Simulation summary

L12 Mn3Ir (Pm-3m), Ir and Mn on each other's sites, charge: 0 by r2SCAN meta-GGA -> antisite pair formation energy (nearby sites) 0.89 eV
NbTiO₄ (#109), (100) surface plane, top layer O, then TiNbO₂ by r2SCAN+U -> O surface-atom displacement along the outward normal, referenced to the slab center -0.05 angstrom
alpha-CsHF₂ (#140), (100) surface plane, top layer F, then CsH, from the bulk band edges by HSE06 hybrid DFT -> EA 0.33 eV
Al₂SrSe₄ (#66), Al-site Fe (FeAl) by r2SCAN+rVV10 with HSE06 band edges -> luminescence band width at 300 K for capture of a hole by the defect with charge -1 0.33 eV